{"compound": "1,3-c-C6H8 adsorbate on Mo(111)", "system": "chd: 1,3-cyclohexadiene", "method": "optB88-vdW//rev-vdW-DF2", "remark": "the same calculation in rev-vdW-DF2 missed its lab check on binding energies", "adsorption Gibbs free energy ΔG_ads(T, p) at T = 200 °C and p = 10 Pa, harmonic approximation [eV]": -1.07, "adsorption Gibbs free energy ΔG_ads(T, p) at T = 300 °C and p = 10 Pa, harmonic approximation [eV]": -0.79, "adsorption Gibbs free energy ΔG_ads(T, p) at T = 400 °C and p = 10 Pa, harmonic approximation [eV]": -0.51}
{"compound": "Al(acac)(CH3)2 on the Ru(10-11) surface", "system": "acac: acetylacetonate", "method": "rev-vdW-DF2", "remark": "this method missed its lab check on binding energies", "adsorption Gibbs free energy ΔG_ads(T, p) at T = 200 °C and p = 10 Pa, harmonic approximation [eV]": -1.45, "adsorption Gibbs free energy ΔG_ads(T, p) at T = 300 °C and p = 10 Pa, harmonic approximation [eV]": -1.10, "adsorption Gibbs free energy ΔG_ads(T, p) at T = 400 °C and p = 10 Pa, harmonic approximation [eV]": -0.76}